DFT results

r2SCAN-L predicts that δ-tungsten mononitride (space group P-6m2) (uniaxial strain ∥ [0001]: +1.5%) has a calculated E_g of 0.00 eV. r2SCAN gives ramsdellite TiO2 (space group Pnma) (+3% uniaxial strain along [010], other dimensions held) a calculated E_g of 2.83 eV. Measurements on unstrained TiO2 (phase not stated) find a band gap of 3.0 eV (298 K). HSE06 gives Br6SbSnTl (space group P312) (biaxially strained by -1.2% in the (0001) plane) a calculated E_g of 2.74 eV. PBEsol predicts that TiAlB4 (space group P6/mmm) has a calculated E_g of 0.00 eV.